| crystal | space group | functional | density of states within about 0.2 eV of the Fermi level [states/eV per atom] |
|---|---|---|---|
| CuO3Pt | No. 148 | DFT (PBEsol) | 0.775 |